DFT results

ordered HgSnSe0.5Te1.5 (space group C2/m) by DFT-r2SCAN → mean distance from the Hg site to its 6 nearest neighbours 3.086 Å
titanium cobalt nickel silicide (Ti3Co2NiSi3) (space group Amm2) by DFT-r2SCAN → reflectance at 589 nm 54.73 %, refractive index at 589 nm 3.667, extinction coefficient at 589 nm 3.259, refractive index at 193 nm 2.123, extinction coefficient at 193 nm 1.933